Computed values

compound  space group  functional  result
BaO3Sr2  P-3m1  DFT (PBEsol)  E_f -2.72 eV per atom
NNb2Ru  P-6m2  DFT (PBEsol)  lowest zone-center optical phonon frequency (negative if imaginary) -83.94 cm-1
CdNZr2  Cmcm  PET-OMat-S (machine-learned potential)  volume per atom 17.2 Å^3/atom
Al3Si2Ti3Zn  P-62m  DFT (LDA)  volume per atom 14.4 Å^3/atom